Computed values

r2SCAN+rVV10 gives the reaction B-N + HBr → B-Br + H-N of one molecule with one B-N bond in amorphous sp²-bonded BN (at one 1.48 Å bond picked as typical, with the attacked B bonded to 3 N, and the leaving N to 3 B at angles of 105° and 108° to the bond, with the molecule beside it, before it reacts) (remark: the glass is a bond-switching model) a q_Bader(attacked B) of 2.27 e, a Bader charge of the leaving nitrogen of -2.28 e, a Bader charge on the Br atom of the molecule of -0.19 e and an atoms-in-molecules (AIM) net charge of the transferred hydrogen of 0.19 e.

r2SCAN+rVV10 gives the reaction B-N + HBr → B-Br + H-N of one molecule with one B-N bond in non-crystalline SiBCN with 8 atom % H (represented by Si28B24N54C8H10) (at one 1.46 Å bond picked for a low transition state, with the attacked B bonded to 2 N and 1 C, and the leaving N to 1 B and 2 Si at angles of 109° and 114° to the bond, before the molecule comes) (remark: the glass is a bond-switching model) a q_Bader(attacked B) of 2.12 e and a Bader charge of the leaving nitrogen of -2.32 e.